Within transition-state theory on optB88-vdW//r²SCAN+rVV10, the reaction O-H* + Mo(cht)(CO)3 → O-Mo(CO)3(cht·H)* (Mo(cht)(CO)3 = tricarbonyl(cycloheptatriene)molybdenum) at a full inhibitor layer of acetic acid (bound by AcOH + OH* → C2H3O2* + H2O; 3.4 per nm²) on amorphous SiO2 with 4.1×10¹⁴ OH/cm² (at a gas pressure of 10 Pa, in a 1.45 nm² simulation cell) (remark: not checked against measurements; one patch of a glass that a learned potential made; the product can fall back, so it assumes a further step that takes 1 s; the slab has a lower form; with estimated vibrations) is found to have a common logarithm of the net per-site reaction rate in s⁻¹ at 150 °C, competition from other reactions ignored of -22.1, a common logarithm of the net per-site reaction rate in s⁻¹ at 250 °C, competition from other reactions ignored of -20.6 and a common logarithm of the net per-site reaction rate in s⁻¹ at 350 °C, competition from other reactions ignored of -19.5.

Within transition-state theory on optB88-vdW//r²SCAN+rVV10, the reaction EtOH → OEt* + H* (by O-H scission; EtOH = ethanol) on clean Mo(110) (at a gas pressure of 10 Pa, in a 1.12 nm² simulation cell) (remark: r2SCAN+rVV10 missed its lab check on sticking probabilities) is found to have a common logarithm of the net per-site reaction rate in s⁻¹ at 150 °C, competition from other reactions ignored of 4.6, a common logarithm of the net per-site reaction rate in s⁻¹ at 250 °C, competition from other reactions ignored of 4.5, a common logarithm of the net per-site reaction rate in s⁻¹ at 350 °C, competition from other reactions ignored of 4.5 and a common logarithm of the net per-site reaction rate in s⁻¹ at 450 °C, competition from other reactions ignored of 4.5.

Within transition-state theory on rev-vdW-DF2//r²SCAN+rVV10, the reaction C4H9S* → C4H8 + SH* at a full inhibitor layer of butanethiol (bound by BuSH → C4H9S* + ½ H2; 5.6 per nm²) on clean TiN(100) surface (slab cell with a surface area of 1.78 nm²) (remark: r2SCAN+rVV10 missed its lab check on layers' densities and losses; the loss may only thin the layer; with estimated vibrations) is found to have a common logarithm of the net per-site reaction rate in s⁻¹ at 150 °C, competition from other reactions ignored of -15.7, a common logarithm of the net per-site reaction rate in s⁻¹ at 250 °C, competition from other reactions ignored of -10.1, a common logarithm of the net per-site reaction rate in s⁻¹ at 350 °C, competition from other reactions ignored of -6.3 and a common logarithm of the net per-site reaction rate in s⁻¹ at 450 °C, competition from other reactions ignored of -3.5.

Within transition-state theory on rev-vdW-DF2//r²SCAN+rVV10, the reaction O-H* + Ru(EtCp)2 → O-Ru(EtCp)* + EtCpH (Ru(EtCp)2 = bis(ethylcyclopentadienyl)ruthenium) at a full inhibitor layer of butylphosphonic acid (bound by BuPO3H2 + OH* → PC4H10O3* + H2O; 3.3 per nm²) on amorphous HfO2 with 6.7×10¹⁴ OH/cm² (at a gas pressure of 10 Pa, in a 1.19 nm² simulation cell) (remark: not checked against measurements; one patch of a glass that a learned potential made; with estimated vibrations) is found to have a common logarithm of the net per-site reaction rate in s⁻¹ at 150 °C, competition from other reactions ignored of -37.8, a common logarithm of the net per-site reaction rate in s⁻¹ at 250 °C, competition from other reactions ignored of -30.9 and a common logarithm of the net per-site reaction rate in s⁻¹ at 350 °C, competition from other reactions ignored of -26.2.

Within transition-state theory on r²SCAN+rVV10, the reaction Hthd → C11H19O2* + H* (by C-H scission; Hthd = 2,2,6,6-tetramethyl-3,5-heptanedione (enol)) on clean Ru(0001) (at a gas pressure of 10 Pa, in a 1.57 nm² simulation cell) (remark: this method missed its lab check on sticking probabilities; assumes that the H is carried off) is found to have a common logarithm of the net per-site reaction rate in s⁻¹ at 150 °C, competition from other reactions ignored of 4.3, a common logarithm of the net per-site reaction rate in s⁻¹ at 250 °C, competition from other reactions ignored of 4.2, a common logarithm of the net per-site reaction rate in s⁻¹ at 350 °C, competition from other reactions ignored of 4.2 and a common logarithm of the net per-site reaction rate in s⁻¹ at 450 °C, competition from other reactions ignored of 4.2.

The reaction [C3H7O]* + Mo(CO)6 → [C3H7O]Mo(CO)5* + CO at a full inhibitor layer of isopropanol (bound by iPrOH + OH* → C3H7O* + H2O; 3.6 per nm²), less one molecule per cell, on amorphous Al2O3 with 7.2 OH per nm² (1.11 nm² cell, gas at 10 Pa) was studied in transition-state theory on optB88-vdW//r²SCAN+rVV10 (remark: not checked against measurements; one patch of a glass that a learned potential made; the slab has a lower form; with estimated vibrations), where its common logarithm of the net per-site reaction rate in s⁻¹ at 150 °C, competition from other reactions ignored equals -7.3, its common logarithm of the net per-site reaction rate in s⁻¹ at 250 °C, competition from other reactions ignored equals -5.9 and its common logarithm of the net per-site reaction rate in s⁻¹ at 350 °C, competition from other reactions ignored equals -5.0.

Within transition-state theory on ωB97M-V//r²SCAN+rVV10, the reaction N-H* + Hf(NMe2)4 → N-Hf(NMe2)3* + HNMe2 (Hf(NMe2)4 = tetrakis(dimethylamido)hafnium) at a full inhibitor layer of methanesulfonic acid (bound by MeSO3H + NH2* → CH3SO3* + NH3; 3.4 per nm²) on amorphous Si3N4 with 4.3×10¹⁴ cm⁻² NH2 and 4.3×10¹⁴ cm⁻² NH (at a gas pressure of 10 Pa, in a 1.16 nm² simulation cell) (remark: not checked against measurements; its edge-sharing tetrahedra may be unusually reactive; one patch of a glass that a learned potential made; the slab has a lower form; with estimated vibrations) is found to have a common logarithm of the net per-site reaction rate in s⁻¹ at 150 °C, competition from other reactions ignored of -18.6, a common logarithm of the net per-site reaction rate in s⁻¹ at 250 °C, competition from other reactions ignored of -16.2 and a common logarithm of the net per-site reaction rate in s⁻¹ at 350 °C, competition from other reactions ignored of -14.6.

Within transition-state theory on optB88-vdW//r²SCAN+rVV10, the reaction RuO4 → RuO3* + O* at a full inhibitor layer of methanethiol (bound by MeSH → CH3S* + ½ H2; 6.1 per nm²), less one molecule per cell, on clean Cu(111) (at a gas pressure of 10 Pa, in a 1.48 nm² simulation cell) (remark: not checked against measurements; an unconfirmed saddle; the inhibitors move aside, over an unknown barrier; the product can fall back, so it assumes a further step that takes 1 s; with estimated vibrations) is found to have a common logarithm of the net per-site reaction rate in s⁻¹ at 150 °C, competition from other reactions ignored of -11.0, a common logarithm of the net per-site reaction rate in s⁻¹ at 250 °C, competition from other reactions ignored of -8.8 and a common logarithm of the net per-site reaction rate in s⁻¹ at 350 °C, competition from other reactions ignored of -7.2.

Within transition-state theory on r²SCAN+rVV10, the reaction MoCl5 → MoCl4* + Cl* at a full inhibitor layer of ethanol (bound by EtOH + OH* → C2H5O* + H2O; 3.4 per nm²), less one molecule per cell, on amorphous MoO3 surface bearing 4.1 OH groups per square nanometer, a model of the native oxide on Mo metal (at a gas pressure of 10 Pa, in a 1.46 nm² simulation cell) (remark: not checked against measurements; from a constrained structure, not a true saddle; one patch of a glass that a learned potential made; the product can fall back, so it assumes a further step that takes 1 s; the top may be a constrained point on the way into the layer; with estimated vibrations) is found to have a common logarithm of the net per-site reaction rate in s⁻¹ at 250 °C, competition from other reactions ignored of 0.4, a common logarithm of the net per-site reaction rate in s⁻¹ at 400 °C, competition from other reactions ignored of -2.5 and a common logarithm of the net per-site reaction rate in s⁻¹ at 550 °C, competition from other reactions ignored of -4.6.

The reaction SiMe3(OMe) → SiMe3* + OMe* (SiMe3(OMe) = methoxytrimethylsilane) on clean W(110) (at a gas pressure of 10 Pa, in a 1.13 nm² simulation cell) was studied in transition-state theory on optB88-vdW//r²SCAN+rVV10 (remark: r2SCAN+rVV10 missed its lab check on sticking probabilities; the product can fall back, so it assumes a further step that takes 1 s; with estimated vibrations), where its common logarithm of the net per-site reaction rate in s⁻¹ at 150 °C, competition from other reactions ignored equals 0.1, its common logarithm of the net per-site reaction rate in s⁻¹ at 250 °C, competition from other reactions ignored equals -0.6, its common logarithm of the net per-site reaction rate in s⁻¹ at 350 °C, competition from other reactions ignored equals -1.3 and its common logarithm of the net per-site reaction rate in s⁻¹ at 450 °C, competition from other reactions ignored equals -3.0.

The reaction O-H* + Ru(tmm)(CO)3 → O-Ru(CO)3(tmm·H)* (Ru(tmm)(CO)3 = tricarbonyl(trimethylenemethane)ruthenium) at a full inhibitor layer of butylphosphonic acid (bound by BuPO3H2 + OH* → PC4H10O3* + H2O; 4.5 per nm²) on hydroxylated monoclinic ZrO2(-111) facet bearing 4.5 bridging OH groups per square nanometer (at a gas pressure of 10 Pa, in a 1.33 nm² simulation cell) was studied in transition-state theory on rev-vdW-DF2//r²SCAN+rVV10 (remark: not checked against measurements; a structure isn't fully relaxed; from a constrained structure, not a true saddle; other bonds change too; the final products' energy is unknown; the reference layer relaxed to a lower form; with estimated vibrations), where its common logarithm of the net per-site reaction rate in s⁻¹ at 150 °C, competition from other reactions ignored equals -83.0, its common logarithm of the net per-site reaction rate in s⁻¹ at 250 °C, competition from other reactions ignored equals -67.2 and its common logarithm of the net per-site reaction rate in s⁻¹ at 350 °C, competition from other reactions ignored equals -56.5.

Within transition-state theory on optB88-vdW//r²SCAN+rVV10, the reaction O-H* + MoOCl4 → O-MoCl4(OH)* on amorphous WO3, OH coverage 4.1 nm⁻² (native WOx model) (at a gas pressure of 10 Pa, in a 1.46 nm² simulation cell) (remark: r2SCAN+rVV10 missed its lab check on sticking probabilities; one patch of a glass that a learned potential made; other bonds change too; the product can fall back, so it assumes a further step that takes 1 s; the saddle may be that of another motion; with estimated vibrations) is found to have a common logarithm of the net per-site reaction rate in s⁻¹ at 150 °C, competition from other reactions ignored of -9.3, a common logarithm of the net per-site reaction rate in s⁻¹ at 250 °C, competition from other reactions ignored of -10.3, a common logarithm of the net per-site reaction rate in s⁻¹ at 350 °C, competition from other reactions ignored of -10.9 and a common logarithm of the net per-site reaction rate in s⁻¹ at 450 °C, competition from other reactions ignored of -11.4.

Within transition-state theory on optB88-vdW//r²SCAN+rVV10, the reaction MoO2Br2 → MoO2* + Br* + Br* (in which further bonds part too) on clean C54-TiSi2(001) (at a gas pressure of 10 Pa, in a 1.57 nm² simulation cell) (remark: r2SCAN+rVV10 missed its lab check on sticking probabilities; a lower path may exist; includes a rearrangement of the surface; its electronic state is in doubt; other bonds change too; the slab has a lower form) is found to have a common logarithm of the net per-site reaction rate in s⁻¹ at 150 °C, competition from other reactions ignored of 4.2, a common logarithm of the net per-site reaction rate in s⁻¹ at 250 °C, competition from other reactions ignored of 4.1, a common logarithm of the net per-site reaction rate in s⁻¹ at 350 °C, competition from other reactions ignored of 4.1 and a common logarithm of the net per-site reaction rate in s⁻¹ at 450 °C, competition from other reactions ignored of 4.0.

The reaction O-H* + Mo(MeCp)(CO)2(NO) → O-Mo(CO)2(NO)* + MeCpH (Mo(MeCp)(CO)2(NO) = dicarbonyl(methylcyclopentadienyl)(nitrosyl)molybdenum) on Cu2O(100) with a bridging OH density of 5.6 nm⁻², as a model of the native oxide on Cu (at a gas pressure of 10 Pa, in a 1.43 nm² simulation cell) was studied in transition-state theory on optB88-vdW//r²SCAN+rVV10 (remark: r2SCAN+rVV10 missed its lab check on sticking probabilities), where its common logarithm of the net per-site reaction rate in s⁻¹ at 150 °C, competition from other reactions ignored equals -5.0, its common logarithm of the net per-site reaction rate in s⁻¹ at 250 °C, competition from other reactions ignored equals -4.4, its common logarithm of the net per-site reaction rate in s⁻¹ at 350 °C, competition from other reactions ignored equals -3.9 and its common logarithm of the net per-site reaction rate in s⁻¹ at 450 °C, competition from other reactions ignored equals -3.6.

Within transition-state theory on rev-vdW-DF2//r²SCAN+rVV10, the reaction N-H* + HfCl4 → N-HfCl3* + HCl on θ-TaN(0001), with a full layer of NH in the places of the next N (0.89 nm² cell, gas at 10 Pa) (remark: this method missed its lab check on sticking probabilities; its electronic state is in doubt) is found to have a common logarithm of the net per-site reaction rate in s⁻¹ at 150 °C, competition from other reactions ignored of 4.2, a common logarithm of the net per-site reaction rate in s⁻¹ at 250 °C, competition from other reactions ignored of 4.1, a common logarithm of the net per-site reaction rate in s⁻¹ at 350 °C, competition from other reactions ignored of 4.1 and a common logarithm of the net per-site reaction rate in s⁻¹ at 450 °C, competition from other reactions ignored of 4.0.

The reaction Ru(tmm)(CO)3 → Ru(tmm)(CO)2* + CO* (Ru(tmm)(CO)3 = tricarbonyl(trimethylenemethane)ruthenium) at a full inhibitor layer of acetylacetone (enol) (bound by Hacac → C5H7O2* + ½ H2; 2.7 per nm²) on bare Co(0001) (1.47 nm² cell, gas at 10 Pa) was studied in transition-state theory on optB88-vdW//r²SCAN+rVV10 (remark: not checked against measurements; from a constrained structure, not a true saddle; the inhibitors move aside, over an unknown barrier; the product can fall back, so it assumes a further step that takes 1 s; with estimated vibrations), where its common logarithm of the net per-site reaction rate in s⁻¹ at 150 °C, competition from other reactions ignored equals -11.7, its common logarithm of the net per-site reaction rate in s⁻¹ at 250 °C, competition from other reactions ignored equals -12.4 and its common logarithm of the net per-site reaction rate in s⁻¹ at 350 °C, competition from other reactions ignored equals -12.9.